Computed values

* B20 NiSi (P213), As substituting for Si, 1 in 16: GGA-PBEsol N(E) within ~0.4 eV of E$_F$ 0.363 states/eV per atom
* Cu$_6$ZnGe (copper zinc germanide) (P-6m2), $\mathrm{Zn_{Cu}}^{0}$ (site 2 of 2), 24-atom supercell: GGA-PBEsol N(E) within ~0.4 eV of E$_F$ 0.300 states/eV per atom
* Nb2WCN2 (P3m1): GGA-PBEsol N(E) within ~0.4 eV of E$_F$ 0.177 states/eV per atom
* HfTaTi$_2$O$_8$ (hafnium tantalum titanium oxide) (C2/m): LAK N(E) within ~0.4 eV of E$_F$ 0.213 states/eV per atom, degree of spin polarisation around E$_F$ 87.07 %, maximum local spin moment 0.446 Bohr magnetons